Calculated properties

Sb_ad on free-standing ML GaSe / dielectric-dependent range-separated hybrid r²SCAN / favored charge state with the Fermi energy at the gap centre 0.00 e / stable charge state, max. 1 e / most negative stable charge state -1 e
an adatom of Ni on free-standing monolayer PdS2 (pentagonal) / rev-vdW-DF2 / favored charge state with the Fermi energy at the gap centre 0.00 e